Relaxed structures from a DFT study of interstitial Mn in Al4Sb3As (P-43m)

They can include metastable forms and reference structures, such as a clean host or a free molecule. Learned potentials proposed many of the starting structures, and made any amorphous part.

A periodic cell (Al24As6MnSb18, charge +3, atomic moments summing to 3.9 μB), relaxed in r2SCAN+rVV10:
49
Lattice="-6.0351 -6.0351 6.0351 -6.0351 6.0351 6.0351 -6.0351 0 -12.0703" pbc="T T T"
Sb -9.06 -0.034 -9.023
Al -7.529 1.43 -7.455
As -6.015 0.019 -6.07
Sb -9.1 -3.041 -5.982
Sb -9.071 3.007 -6.002
Al -10.749 -4.693 -4.63
Al -7.415 -1.379 -4.633
Al -10.669 1.432 -4.597
Al -4.613 1.431 -4.58
Sb -12.094 -3.032 -2.997
Mn -9.061 -3.029 -3.001
Sb -15.1 -0.013 -2.975
Sb -9.066 -0.012 -3.001
Sb -3.025 -0.012 -3.033
Sb -12.087 3.005 -3.007
Sb -6.043 3.003 -3.001
Al -10.711 -1.384 -1.371
Al -4.592 -1.411 -1.423
Al -13.516 1.433 -1.426
Al -7.457 1.43 -1.409
Al -10.64 4.557 -1.433
Sb -9.028 -3.042 -0.019
As -6.015 0.011 0.017
Sb -9.056 3.006 -0.007
As -12.112 0.019 0.06
Al -10.598 1.432 1.445
Al -13.521 -1.477 1.46
Al -7.433 -1.407 1.455
Al -4.59 1.442 1.482
Al -7.493 4.551 1.464
Sb -6.047 -3.044 3.032
Sb -15.099 0 3.032
Sb -9.07 -0.03 3.015
Sb -12.069 3.006 3.025
Sb -6.046 2.996 3.033
Al -7.514 -4.596 4.587
Al -10.6 -1.486 4.61
Al -4.658 -1.41 4.61
Al -7.504 1.443 4.582
Al -4.597 4.552 4.597
Al -13.412 1.345 4.661
As -6.076 0.013 6.045
Sb -9.092 2.989 6.022
As -6.103 5.968 6.003
Sb -9.038 -3.046 6.079
As -12.023 -0.069 6.093
Al -7.496 -1.411 7.487
Al -10.613 1.437 7.513
Al -7.525 4.551 7.486

A periodic cell (Al24As6MnSb18, charge +1, atomic moments summing to 3.8 μB), relaxed in r2SCAN+rVV10 with forces of up to 0.12 eV/Å left:
49
Lattice="-6.0351 -6.0351 6.0351 -6.0351 6.0351 6.0351 -6.0351 0 -12.0703" pbc="T T T"
Sb -9.055 -0.011 -9.042
Al -10.637 -1.438 -7.463
Al -7.492 1.434 -7.464
Sb -9.063 -3.037 -6.013
As -6.032 -0.003 -6.037
Sb -9.052 3.022 -6.028
Al -10.689 -4.648 -4.642
Al -13.501 -1.436 -4.587
Al -7.481 -1.403 -4.582
Al -4.598 1.44 -4.588
Al -10.654 1.461 -4.61
Sb -12.056 -3.038 -3.013
Mn -9.046 -2.978 -3.029
Sb -15.076 -0.007 -3.007
Sb -3.024 -0.005 -3.025
Sb -9.051 0.062 -3.015
Sb -12.077 3.026 -3.017
Al -10.622 -1.4 -1.447
Al -4.6 -1.434 -1.443
Al -13.503 1.439 -1.443
Al -7.448 1.461 -1.42
Al -10.623 4.588 -1.448
Sb -9.042 -3.033 -0.022
As -12.075 -0.003 0.01
As -6.023 0.005 0.008
Sb -9.052 3.022 -0.004
Al -1.474 -1.463 1.449
Al -7.464 -1.441 1.433
Al -10.609 1.432 1.433
Al -13.516 -1.451 1.454
Al -4.582 1.449 1.461
Al -7.487 4.575 1.458
Sb -12.06 -3.01 3.021
Sb -6.034 -3.017 3.021
Sb -15.086 0.036 3.019
Sb -9.046 -0.012 3.009
Sb -12.078 2.996 3.017
Sb -6.036 3.014 3.02
Al -7.495 -4.58 4.579
Al -10.593 -1.461 4.591
Al -13.448 1.39 4.645
Al -7.487 1.449 4.581
Al -4.58 4.576 4.58
As -6.046 0.006 6.032
Sb -9.068 3.014 6.019
As -6.074 5.996 6.004
Sb -9.037 -3.021 6.057
As -12.029 -0.038 6.071
Al -10.607 1.454 7.498

A periodic cell (Al24As6MnSb18, charge -1, atomic moments summing to 3.9 μB), relaxed in r2SCAN+rVV10:
49
Lattice="-6.0351 -6.0351 6.0351 -6.0351 6.0351 6.0351 -6.0351 0 -12.0703" pbc="T T T"
Sb -9.044 -0.004 -9.055
Al -7.469 1.451 -7.492
As -6.016 0.031 -6.05
Sb -9.07 -3.009 -6.031
Sb -9.041 3.011 -6.044
Al -10.636 -4.636 -4.599
Al -13.509 -1.423 -4.586
Al -7.464 -1.412 -4.608
Al -10.63 1.462 -4.592
Al -4.573 1.462 -4.6
Sb -12.06 -3.012 -3.026
Mn -9.042 -3.014 -3.029
Sb -6.04 -3.014 -3.007
Sb -15.09 0.002 -3.007
Sb -9.055 0.02 -3.012
Sb -3.01 0.003 -3.027
Sb -12.085 3.016 -3.012
Al -10.644 -1.412 -1.418
Al -4.593 -1.42 -1.447
Al -13.529 1.459 -1.431
Al -7.472 1.462 -1.438
Al -10.634 4.57 -1.437
Sb -9.032 -3.008 -0.006
As -12.093 0.032 0.026
As -6.024 0.017 0.006
Sb -9.061 3.012 0.011
Al -13.507 -1.467 1.446
Al -7.465 -1.427 1.449
Al -10.632 1.449 1.461
Al -4.574 1.45 1.454
Al -7.482 4.568 1.461
Sb -12.052 -3.019 3.018
Sb -6.034 -3.021 3.02
Sb -15.088 -0.041 3.022
Sb -9.056 -0.005 3.021
Sb -6.035 3.004 3.022
Al -7.474 -4.606 4.585
Al -10.596 -1.471 4.602
Al -4.601 -1.424 4.589
Al -13.5 1.398 4.606
Al -7.496 1.451 4.588
Al -4.584 4.568 4.578
Sb -9.022 -3.028 6.046
As -6.043 0.017 6.032
Sb -9.085 3.01 6.029
As -6.05 5.985 6.017
As -12.049 -0.051 6.057
Al -10.628 1.429 7.491
Al -7.504 4.564 7.473

A periodic cell (Al24As6MnSb18, charge -3, atomic moments summing to 2.6 μB), relaxed in r2SCAN+rVV10 with forces of up to 0.19 eV/Å left:
49
Lattice="-6.0351 -6.0351 6.0351 -6.0351 6.0351 6.0351 -6.0351 0 -12.0703" pbc="T T T"
Al -7.418 1.459 -7.588
Al -10.633 -1.464 -7.397
Sb -8.993 -3.044 -6.053
As -6.018 0.005 -6.116
Sb -8.951 3.025 -6.105
As -12.086 0.007 -6.012
Al -10.63 -4.981 -4.969
Al -7.463 -1.422 -4.65
Al -4.606 1.441 -4.667
Al -10.53 1.456 -4.675
Al -13.459 -1.483 -4.542
Sb -11.896 -3.175 -3.208
Sb -3.109 -0.027 -3.078
Sb -11.983 3.077 -3.119
Sb -6.042 -3.008 -3.036
Sb -15.04 -0.039 -3.007
Sb -9.021 0.002 -3.039
Al -10.636 -1.5 -1.552
Al -13.402 1.505 -1.562
Al -10.551 4.621 -1.487
Al -4.625 -1.453 -1.422
Al -7.482 1.446 -1.432
Al -16.639 -1.058 -1.06
As -12.008 -0.027 -0.061
Sb -9.044 -2.993 -0.015
Mn -14.692 0.041 -0.001
As -6.052 0.017 0.048
As -0.512 0 -0.033
Sb -9.032 3.02 0.019
Al -10.628 1.434 1.426
Al -13.426 -1.495 1.488
Al -7.493 -1.455 1.483
Al -1.648 -1.508 1.503
Al -4.666 1.512 1.537
Al -7.454 4.533 1.525
Sb -15.03 0.023 2.992
Sb -9.047 0.032 3.047
Sb -11.998 -3.048 3.052
Sb -6.066 -3.035 3.077
Sb -3.104 0.001 3.069
Sb -5.929 3.155 3.209
Al -7.74 -4.502 4.527
Al -10.648 -1.388 4.634
Al -13.512 1.457 4.592
Al -7.461 1.496 4.605
Sb -9.141 -2.949 6.103
As -12.125 0.003 6.088
Sb -9.16 2.942 6.055
Al -10.659 1.379 7.561

A periodic cell (Al24As6MnSb18, charge +5), relaxed in r2SCAN+rVV10 with forces of up to 0.12 eV/Å left:
49
Lattice="-6.0351 -6.0351 6.0351 -6.0351 6.0351 6.0351 -6.0351 0 -12.0703" pbc="T T T"
Sb -9.023 -0.03 -9.026
Al -7.466 1.439 -7.463
As -6.011 0.021 -6.052
Sb -9.097 -3.022 -5.952
Sb -9.046 3.026 -6.024
Al -10.682 -4.683 -4.623
Al -13.466 -1.401 -4.603
Al -7.455 -1.386 -4.631
Al -10.664 1.413 -4.629
Al -4.595 1.448 -4.604
Sb -11.983 -3.008 -3.026
Sb -6.117 -3.012 -2.99
Mn -9.015 -2.894 -3.023
Sb -15.07 -0.024 -2.987
Sb -9.051 -0.007 -3.015
Sb -3.031 -0.009 -3.041
Sb -12.079 3.015 -3.035
Al -10.645 4.589 -1.45
Al -10.643 -1.388 -1.398
Al -4.627 -1.395 -1.415
Al -13.505 1.442 -1.425
Al -7.445 1.425 -1.406
Sb -8.995 -3.013 -0.077
As -12.086 0.026 0.022
As -5.998 0.04 0.032
Sb -9.059 3.023 -0.011
Al -13.497 -1.439 1.447
Al -7.423 -1.408 1.425
Al -10.636 1.446 1.434
Al -7.484 4.576 1.445
Al -4.557 1.456 1.492
Sb -12.067 -3.013 3.02
Sb -6.035 -3.048 3.016
Sb -15.086 0.042 3.017
Sb -9.083 -0.036 2.982
Sb -6.038 2.996 3.014
Al -7.489 -4.591 4.603
Al -10.599 -1.477 4.618
Al -4.632 -1.42 4.606
Al -13.461 1.339 4.637
Al -7.515 1.44 4.557
Al -4.618 4.575 4.604
As -6.06 0.025 5.994
Sb -9.086 2.985 5.994
As -6.088 5.993 6.006
Sb -9.015 -3.036 6.074
As -12.02 -0.056 6.077
Al -10.623 1.434 7.483
Al -7.509 4.562 7.462

A periodic cell (Al24As6MnSb18, charge +5, atomic moments summing to 3.9 μB), relaxed in r2SCAN+rVV10:
49
Lattice="-6.0351 -6.0351 6.0351 -6.0351 6.0351 6.0351 -6.0351 0 -12.0703" pbc="T T T"
Sb -9.042 -0.022 -9.037
Al -7.489 1.441 -7.461
As -6 0.035 -6.073
Sb -9.081 -3.023 -6.005
Sb -9.06 2.998 -6.008
Al -10.739 -4.672 -4.674
Al -7.396 -1.367 -4.662
Al -10.675 1.416 -4.621
Al -4.605 1.451 -4.594
Sb -3.032 -0.005 -3.052
Sb -12.069 -3.021 -3.028
Mn -9.047 -3.017 -3.017
Sb -6.034 -3.019 -3.007
Sb -15.075 -0.005 -2.984
Sb -9.054 -0.028 -3.012
Sb -12.062 3.003 -3.017
Sb -6.043 3.005 -3.015
Al -10.704 -1.375 -1.366
Al -4.588 -1.384 -1.409
Al -13.501 1.448 -1.437
Al -7.428 1.418 -1.404
Al -10.639 4.607 -1.439
Sb -9.022 -3.024 -0.022
As -12.101 0.033 0.038
As -6.001 0.016 0.024
Sb -9.046 3.001 -0.021
Al -13.495 -1.428 1.443
Al -7.422 -1.394 1.442
Al -10.614 1.439 1.432
Al -4.579 1.445 1.471
Al -7.46 4.593 1.453
Sb -6.034 -3.043 3.018
Sb -15.087 0.044 3.017
Sb -9.061 -0.021 3.007
Sb -6.034 2.993 3.019
Al -7.492 -4.594 4.585
Al -10.601 -1.458 4.599
Al -4.646 -1.396 4.598
Al -7.49 1.448 4.573
Al -4.601 4.589 4.585
Al -13.4 1.363 4.678
As -6.066 0.016 6.015
Sb -9.069 2.994 6.014
As -6.091 5.977 5.989
Sb -9.037 -3.049 6.058
As -12.006 -0.056 6.08
Al -7.479 -1.386 7.449
Al -10.609 1.443 7.49
Al -7.493 4.58 7.477

A periodic cell (Al24As6MnSb18, charge -2, atomic moments summing to 3.4 μB), relaxed in r2SCAN+rVV10 with forces of up to 0.14 eV/Å left:
49
Lattice="-6.0351 -6.0351 6.0351 -6.0351 6.0351 6.0351 -6.0351 0 -12.0703" pbc="T T T"
Sb -9.042 0.004 -9.046
Al -7.468 1.458 -7.469
Sb -9.066 -3.011 -6.075
As -6.038 0.009 -6.029
Sb -9.052 3.014 -6.033
Al -10.617 -4.572 -4.602
Al -7.467 -1.498 -4.605
Al -10.622 1.448 -4.584
Al -4.598 1.462 -4.597
Sb -12.078 -3.02 -3.028
Mn -9.04 -2.987 -3.031
Sb -15.086 0.001 -3.013
Sb -9.053 -0.013 -3.011
Sb -3.02 0.004 -3.023
Sb -12.068 3.019 -3.017
Al -10.645 -1.475 -1.416
Al -4.576 -1.432 -1.427
Al -7.476 1.45 -1.444
Al -13.508 1.461 -1.44
Al -10.631 4.581 -1.436
Sb -9.04 -3.015 0.02
As -12.081 0.018 0.014
As -6.023 0.011 0.009
Sb -9.052 3.014 -0.001
Al -13.514 -1.456 1.45
Al -10.627 1.454 1.444
Al -7.466 -1.434 1.455
Al -4.575 1.448 1.454
Al -7.483 4.579 1.456
Sb -12.064 -3.017 3.022
Sb -6.039 -3.03 3.017
Sb -15.092 -0.019 3.022
Sb -9.056 -0.001 3.019
Sb -12.035 3.02 3.032
Sb -6.035 3.012 3.02
Al -7.475 -4.614 4.589
Al -10.611 -1.457 4.599
Al -4.611 -1.43 4.576
Al -7.49 1.449 4.589
Al -13.51 1.465 4.588
Al -4.587 4.58 4.583
Sb -9.037 -3.026 6.032
As -12.072 -0.03 6.038
As -6.042 0.011 6.034
Sb -9.064 3.008 6.048
As -6.035 6.005 6.032
Al -7.483 -1.436 7.476
Al -10.632 1.421 7.485
Al -7.491 4.578 7.481

A periodic cell (Al24As6MnSb18, atomic moments summing to 3.5 μB), relaxed in r2SCAN+rVV10 with forces of up to 0.13 eV/Å left:
49
Lattice="-6.0351 -6.0351 6.0351 -6.0351 6.0351 6.0351 -6.0351 0 -12.0703" pbc="T T T"
Al -10.632 -1.432 -7.465
Al -7.481 1.428 -7.473
Sb -9.062 -3.02 -6.011
As -6.032 -0.011 -6.035
Sb -9.053 3.01 -6.042
Al -10.63 -4.631 -4.577
Al -13.508 -1.43 -4.579
Al -7.482 -1.414 -4.583
Al -4.58 1.434 -4.6
Al -10.645 1.456 -4.598
Sb -12.064 -3.024 -3.009
Mn -9.042 -3.005 -3.02
Sb -9.051 0.031 -3.017
Sb -3.005 0.006 -3.019
Sb -12.09 3.009 -3.008
Al -4.594 -1.427 -1.451
Al -16.654 -1.446 -1.443
Al -10.618 -1.415 -1.448
Al -13.524 1.433 -1.431
Al -7.459 1.457 -1.432
Al -10.634 4.562 -1.435
Sb -9.041 -3.02 -0.019
As -12.072 -0.011 0.003
As -6.025 0.012 0.005
Sb -9.053 3.01 0.011
Al -13.502 -1.475 1.438
Al -7.469 -1.434 1.435
Al -10.623 1.427 1.443
Al -7.483 4.585 1.446
Al -1.457 -1.456 1.452
Al -4.581 1.458 1.455
Sb -12.047 -3.026 3.013
Sb -6.033 -3.012 3.021
Sb -15.085 -0.044 3.018
Sb -9.047 -0.005 3.016
Sb -3.02 -0.005 3.02
Sb -12.075 3.011 3.015
Sb -6.034 3.024 3.02
Al -7.478 -4.577 4.593
Al -10.608 -1.455 4.588
Al -13.508 1.402 4.585
Al -7.488 1.459 4.585
Sb -9.039 -3.013 6.05
As -12.06 -0.011 6.035
As -6.046 0.012 6.035
Sb -9.065 3.024 6.025
As -6.044 6.026 6.04
Al -10.625 1.459 7.48
Sb -9.062 0.007 9.054

A periodic cell (Al24As6MnSb18, atomic moments summing to 4.2 μB), relaxed in r2SCAN+rVV10:
49
Lattice="-6.0351 -6.0351 6.0351 -6.0351 6.0351 6.0351 -6.0351 0 -12.0703" pbc="T T T"
Sb -9.044 -0.009 -9.05
Al -7.476 1.458 -7.489
As -6.016 0.039 -6.057
Sb -9.069 -3.022 -6.027
Sb -9.041 3.023 -6.035
Al -10.69 -4.657 -4.662
Al -13.498 -1.433 -4.592
Al -7.468 -1.395 -4.61
Al -10.637 1.465 -4.605
Al -4.589 1.464 -4.595
Sb -12.046 -3.025 -3.027
Mn -9.044 -2.966 -3.019
Sb -6.052 -3.026 -3.005
Sb -15.067 -0.009 -3.004
Sb -3.035 -0.008 -3.03
Sb -9.053 0.056 -3.013
Sb -12.074 3.027 -3.02
Al -10.621 4.597 -1.453
Al -10.638 -1.393 -1.418
Al -4.604 -1.432 -1.441
Al -13.512 1.463 -1.438
Al -7.465 1.465 -1.426
Sb -9.033 -3.02 -0.008
As -12.091 0.041 0.03
As -6.025 0.011 0.009
Sb -9.061 3.024 0.002
Al -7.465 -1.433 1.448
Al -13.518 -1.44 1.459
Al -4.574 1.44 1.455
Al -10.625 1.457 1.457
Al -7.488 4.558 1.477
Sb -12.062 -3.009 3.023
Sb -6.036 -3.026 3.02
Sb -15.087 0.036 3.022
Sb -9.057 -0.011 3.016
Sb -6.036 2.99 3.022
Al -7.491 -4.614 4.57
Al -10.585 -1.48 4.603
Al -4.601 -1.432 4.59
Al -7.497 1.441 4.587
Al -4.579 4.558 4.562
Al -13.445 1.378 4.666
As -6.042 0.011 6.028
Sb -9.088 3 6.028
As -6.079 5.956 5.98
Sb -9.017 -3.038 6.051
As -12.022 -0.08 6.093
Al -10.613 1.422 7.507
Al -7.516 4.556 7.472

A periodic cell (Al24As6MnSb18, charge +2, atomic moments summing to 4.4 μB), relaxed in r2SCAN+rVV10 with forces of up to 0.11 eV/Å left:
49
Lattice="-6.0351 -6.0351 6.0351 -6.0351 6.0351 6.0351 -6.0351 0 -12.0703" pbc="T T T"
Sb -9.058 -0.026 -9.031
Al -7.513 1.436 -7.461
As -6.01 0.024 -6.06
Sb -9.083 -3.027 -5.999
Sb -9.07 3.004 -6.002
Al -10.717 -4.669 -4.638
Al -7.429 -1.401 -4.642
Al -10.659 1.419 -4.591
Al -4.6 1.439 -4.566
Sb -12.072 -3.025 -3.004
Mn -9.062 -3.029 -3.002
Sb -6.058 -3.028 -3.003
Sb -15.091 -0.022 -2.986
Sb -9.063 -0.033 -3.004
Sb -3.035 -0.023 -3.022
Sb -12.08 3.004 -3.01
Sb -6.049 3.005 -2.997
Al -10.695 -1.402 -1.365
Al -4.604 -1.432 -1.417
Al -13.528 1.44 -1.438
Al -7.47 1.421 -1.415
Al -10.636 4.562 -1.436
Sb -9.045 -3.027 -0.003
As -6.029 0.003 0.023
Sb -9.059 3.004 -0.001
As -12.117 0.024 0.052
Al -13.524 -1.473 1.464
Al -7.458 -1.436 1.456
Al -10.614 1.434 1.455
Al -4.589 1.439 1.478
Al -7.495 4.555 1.467
Sb -6.045 -3.036 3.031
Sb -15.098 0.011 3.03
Sb -9.067 -0.026 3.02
Sb -6.046 2.998 3.031
Al -7.514 -4.59 4.587
Al -10.606 -1.483 4.605
Al -4.631 -1.435 4.607
Al -7.503 1.44 4.585
Al -4.596 4.556 4.597
Al -13.448 1.366 4.67
As -6.064 0.003 6.038
Sb -9.078 2.998 6.027
As -6.096 5.981 6.008
Sb -9.049 -3.038 6.072
As -12.032 -0.056 6.09
Al -7.488 -1.431 7.479
Al -10.612 1.444 7.511
Al -7.519 4.552 7.494

A periodic cell (Al24As6MnSb18, charge +4, atomic moments summing to 3.4 μB), relaxed in r2SCAN+rVV10:
49
Lattice="-6.0351 -6.0351 6.0351 -6.0351 6.0351 6.0351 -6.0351 0 -12.0703" pbc="T T T"
Sb -9.056 -0.027 -9.025
Al -7.511 1.431 -7.45
As -6.012 0.024 -6.062
Sb -9.095 -3.038 -5.996
Sb -9.076 2.993 -5.994
Al -10.755 -4.685 -4.658
Al -7.41 -1.384 -4.65
Al -10.686 1.416 -4.599
Al -4.614 1.435 -4.575
Sb -12.085 -3.033 -3.008
Mn -9.066 -3.034 -2.999
Sb -15.089 -0.022 -2.974
Sb -9.065 -0.033 -3.002
Sb -3.044 -0.021 -3.033
Sb -12.083 3.004 -3.004
Sb -6.046 3.001 -3.003
Al -10.711 -1.388 -1.355
Al -4.602 -1.405 -1.404
Al -13.516 1.435 -1.435
Al -7.443 1.418 -1.404
Al -10.651 4.577 -1.432
Sb -9.029 -3.04 -0.008
As -12.114 0.023 0.049
As -6.019 0.006 0.03
Sb -9.053 2.998 -0.011
Al -10.613 1.429 1.443
Al -13.507 -1.457 1.458
Al -7.437 -1.408 1.465
Al -4.59 1.436 1.48
Al -7.479 4.573 1.464
Sb -6.047 -3.05 3.033
Sb -15.099 0.025 3.031
Sb -9.073 -0.027 3.023
Sb -12.076 3.003 3.032
Sb -6.047 2.984 3.032
Al -7.513 -4.602 4.584
Al -10.606 -1.484 4.606
Al -4.656 -1.41 4.601
Al -7.504 1.439 4.587
Al -4.607 4.569 4.599
Al -13.404 1.35 4.685
As -6.074 0.008 6.033
Sb -9.091 2.986 6.027
As -6.11 5.966 5.998
Sb -9.042 -3.053 6.073
As -12.013 -0.068 6.096
Al -7.49 -1.405 7.468
Al -10.614 1.435 7.516
Al -7.518 4.556 7.491

A periodic cell (Al24As6MnSb18, charge +2, atomic moments summing to 4.4 μB), relaxed in r2SCAN+rVV10:
49
Lattice="-6.0351 -6.0351 6.0351 -6.0351 6.0351 6.0351 -6.0351 0 -12.0703" pbc="T T T"
Al -7.493 1.376 -7.504
Sb -9.098 -3.043 -6.121
Sb -9.066 2.948 -6.076
As -6.041 -0.048 -6.043
Al -10.668 -4.661 -4.612
Al -7.483 -1.486 -4.604
Al -10.612 1.376 -4.62
Al -4.577 1.376 -4.593
Sb -12.055 2.963 -3.065
Sb -12.085 -3.086 -3.035
Sb -9.051 -0.053 -3.033
Sb -3 -0.064 -3.046
Sb -6.003 2.95 -3.021
Al -13.523 1.382 -1.558
Al -10.571 -1.566 -1.509
Al -7.458 1.376 -1.475
Al -4.508 -1.428 -1.379
Al -10.697 4.458 -1.382
Sb -9.043 -3.09 -0.004
As -12.059 -0.065 -0.025
As -6.038 -0.052 0
Sb -9.012 2.962 -0.031
Al -13.514 -1.599 1.43
Al -7.468 -1.515 1.432
Al -10.524 1.382 1.435
Al -4.581 1.397 1.439
Al -7.459 4.526 1.437
Mn -13.557 1.416 1.47
Sb -6.044 -3.099 2.999
Sb -15.131 -0.129 3.044
Sb -9.034 -0.088 3.017
Sb -3.01 -0.063 2.993
Sb -11.993 2.995 3.042
Sb -6.028 2.955 3
Al -4.675 -1.43 4.5
Al -7.488 -4.648 4.578
Al -10.607 -1.513 4.586
Al -13.5 1.375 4.607
Al -7.478 1.397 4.558
Al -4.598 4.525 4.567
Sb -9.051 -3.088 6.02
As -12.054 -0.069 6.02
As -6.053 -0.05 6.029
Sb -9.044 2.939 6.026
As -6.041 5.965 6.009
Al -7.488 -1.519 7.453
Al -10.62 1.388 7.467
Al -7.488 4.529 7.456
Sb -9.068 -0.089 9.02

A periodic cell (Al24As6MnSb18, atomic moments summing to 4.2 μB), relaxed in r2SCAN+rVV10 with forces of up to 0.27 eV/Å left:
49
Lattice="-6.0351 -6.0351 6.0351 -6.0351 6.0351 6.0351 -6.0351 0 -12.0703" pbc="T T T"
Sb -9.02 0.007 -9.066
Al -7.448 1.479 -7.524
As -5.979 0.073 -6.085
Sb -9.02 3.02 -6.055
Sb -9.049 -2.987 -6.03
As -12.056 0.036 -6.047
Al -7.423 -1.364 -4.662
Al -10.618 -4.639 -4.622
Al -13.485 -1.412 -4.605
Al -10.599 1.464 -4.599
Al -4.546 1.48 -4.605
Mn -8.892 -3.11 -3.027
Sb -12.017 -2.989 -3.045
Sb -6.026 -2.978 -3.013
Sb -15.061 0.012 -3.015
Sb -9.031 0 -3.018
Sb -2.996 0.017 -3.032
Sb -12.056 3.026 -3.026
Al -10.644 -1.394 -1.4
Al -4.575 -1.398 -1.439
Al -13.509 1.478 -1.445
Al -7.462 1.472 -1.447
Al -10.616 4.582 -1.443
Sb -9.013 -2.98 -0.013
As -6.011 0.039 0.002
As -12.087 0.057 0.029
Sb -9.047 3.024 0.007
Al -13.486 -1.457 1.428
Al -7.446 -1.405 1.447
Al -4.553 1.463 1.447
Al -10.62 1.466 1.46
Al -7.467 4.576 1.461
Sb -12.04 -3.009 3.009
Sb -6.014 -3.009 3.01
Sb -15.07 -0.047 3.006
Sb -9.048 0.008 3.018
Sb -6.016 3.01 3.013
Al -7.454 -4.592 4.574
Al -10.577 -1.468 4.596
Al -4.585 -1.407 4.578
Al -13.472 1.381 4.63
Al -7.479 1.464 4.577
Sb -9 -3.022 6.038
Sb -9.065 3.022 6.018
As -6.032 5.993 5.997
As -12.02 -0.048 6.064
Al -10.6 1.445 7.487
Al -7.48 4.574 7.461
Al -10.599 -1.458 10.599

A periodic cell (Al24As6MnSb18, charge +2, atomic moments summing to 4.5 μB), relaxed in r2SCAN+rVV10 with forces of up to 0.25 eV/Å left:
49
Lattice="-6.0351 -6.0351 6.0351 -6.0351 6.0351 6.0351 -6.0351 0 -12.0703" pbc="T T T"
Al -7.415 1.357 -7.429
Sb -9.06 -3.049 -6.071
As -6.009 -0.079 -6.017
Sb -9.042 2.992 -6.046
Al -10.61 -4.618 -4.607
Al -7.502 -1.5 -4.595
Al -10.64 1.424 -4.592
Al -4.592 1.423 -4.592
Sb -9.077 -0.038 -3.051
Sb -12.072 -3.046 -3.026
Sb -3.035 -0.032 -3.021
Sb -12.095 2.986 -3.028
Sb -6.047 2.981 -3.03
Al -4.602 -1.508 -1.485
Al -7.524 1.426 -1.485
Al -10.613 4.529 -1.463
Al -10.63 -1.452 -1.44
Al -13.502 1.404 -1.438
As -6.108 -0.087 -0.071
Sb -9.082 -3.061 -0.028
As -12.066 -0.023 -0.004
As -0.055 0.004 0.031
Sb -9.054 2.978 0.002
Al -4.701 1.33 1.339
Al -13.496 -1.452 1.439
Al -7.523 -1.509 1.433
Al -10.625 1.421 1.448
Al -7.505 4.591 1.41
Sb -6.043 -3.054 2.996
Sb -15.105 -0.044 2.996
Sb -9.059 -0.04 3.005
Sb -3.041 0.01 2.995
Sb -12.091 2.971 2.996
Sb -6.055 2.997 2.995
Al -7.493 -4.622 4.56
Al -10.668 -1.45 4.567
Al -4.597 -1.491 4.559
Al -13.548 1.421 4.557
Al -7.515 1.412 4.577
Al -4.668 4.613 4.669
Sb -9.082 -3.044 6.022
As -12.101 -0.021 6.006
As -6.009 0.001 5.98
Sb -9.074 2.984 6.028
Al -7.406 -1.42 7.403
Al -10.662 1.404 7.443
Al -7.51 4.545 7.477
Mn -9.127 -2.979 8.985
Sb -9.068 -0.038 9.041

A periodic cell (Al24As6MnSb18, charge +2, atomic moments summing to 4.4 μB), relaxed in r2SCAN+rVV10:
49
Lattice="-6.0351 -6.0351 6.0351 -6.0351 6.0351 6.0351 -6.0351 0 -12.0703" pbc="T T T"
Al -7.477 1.413 -7.466
Sb -9.024 -3.039 -6.069
As -6.031 -0.03 -6.053
Sb -9.054 2.986 -6.044
Al -10.532 -4.617 -4.602
Al -7.473 -1.472 -4.602
Al -10.623 1.415 -4.599
Al -4.594 1.425 -4.609
Sb -3.043 -0.053 -3.056
Sb -9.048 -0.025 -3.051
Sb -12.005 -3.003 -2.998
Sb -12.049 2.989 -3.027
Sb -6.055 2.971 -3.043
Al -4.612 -1.473 -1.474
Al -13.504 1.414 -1.481
Al -7.501 1.426 -1.461
Al -10.622 4.559 -1.452
Al -10.556 -1.39 -1.384
Sb -9.055 -3.059 -0.017
As -12.085 -0.013 -0.005
As -6.053 -0.034 -0.03
Sb -9.064 2.986 -0.019
Al -13.513 -1.477 1.428
Al -7.5 -1.47 1.417
Al -10.629 1.435 1.436
Al -4.645 1.412 1.418
Al -7.498 4.554 1.412
Mn -1.491 1.452 1.46
Sb -6.033 -3.038 2.964
Sb -15.079 -0.055 3.013
Sb -3.072 -0.088 3.038
Sb -9.056 -0.025 2.99
Sb -12.077 2.992 2.996
Sb -6.062 2.987 2.995
Al -7.499 -4.618 4.472
Al -10.723 -1.394 4.494
Al -4.546 4.506 4.519
Al -4.672 -1.543 4.645
Al -13.524 1.432 4.554
Al -7.504 1.415 4.562
Sb -9.11 -3.007 5.943
As -12.097 -0.013 6.024
As -6.05 -0.013 6.02
Sb -9.076 2.989 5.989
As -6.034 6.009 6.003
Al -10.621 1.414 7.444
Al -7.493 -1.449 7.461
Al -7.489 4.479 7.46
Sb -9.06 -0.015 9.031

A periodic cell (Al24As6MnSb18, charge +1, atomic moments summing to 3.8 μB), relaxed in r2SCAN+rVV10 with forces of up to 0.33 eV/Å left:
49
Lattice="-6.0351 -6.0351 6.0351 -6.0351 6.0351 6.0351 -6.0351 0 -12.0703" pbc="T T T"
Sb -9.021 -0.008 -9.079
Al -7.462 1.449 -7.525
Sb -9.023 -3.034 -6.071
As -6.032 0.02 -6.054
Sb -9.033 3.024 -6.063
Al -10.605 -4.601 -4.629
Al -7.439 -1.479 -4.639
Al -10.609 1.39 -4.642
Al -4.555 1.435 -4.624
Sb -12.051 -3.027 -3.06
Sb -9.037 -0.062 -3.069
Sb -2.99 0.002 -3.05
Sb -12.02 3.024 -3.06
Mn -8.859 2.907 -2.887
Al -10.613 -1.479 -1.476
Al -4.533 -1.469 -1.486
Al -7.412 1.369 -1.454
Al -13.496 1.451 -1.505
Al -10.634 4.626 -1.43
As -12.02 0.031 -0.077
Sb -9.027 -3.027 -0.035
As -5.972 -0.023 -0.023
Sb -9.017 3.042 -0.013
Al -13.443 -1.395 1.341
Al -7.455 -1.46 1.411
Al -10.584 1.436 1.416
Al -4.539 1.456 1.42
Al -7.426 4.624 1.417
Sb -12.019 -2.982 2.974
Sb -6.003 -3.02 2.975
Sb -15.047 -0.023 2.984
Sb -9.009 0.001 2.974
Sb -12.031 3.008 2.98
Sb -6.005 3.016 2.976
Al -7.458 -4.575 4.541
Al -7.453 1.455 4.544
Al -4.556 -1.463 4.551
Al -10.584 -1.412 4.565
Al -13.475 1.446 4.559
Sb -9.033 -3.019 5.983
As -12.03 0.021 6.004
As -6.022 -0.02 5.981
Sb -9.004 3.012 6.011
Al -7.466 -1.46 7.437
Al -7.443 4.609 7.436
Al -10.578 1.454 7.455
Sb -9.021 -0.013 9.015
Al -10.615 -1.433 10.586
As -12.049 0.015 12.025
